Simulation summary

DFT (PBEsol) gives Cd2HfAlPd4 in P4/nmm (2 + 2 superlattice) a volume of 16.1 Å³ per atom.
DFT (r2SCAN) predicts that Hf2CuPd in P21/m (2 + 2 superlattice) has a volume of 17.4 Å³ per atom.
HSE03 predicts that SnTi$_3$ in Pm-3n has a volume of 17.8 Å³ per atom.
SevenNet-0 (machine-learned potential) predicts that CoRuNiAl in P4/mmm (2 + 2 superlattice) has a volume of 12.2 Å³ per atom.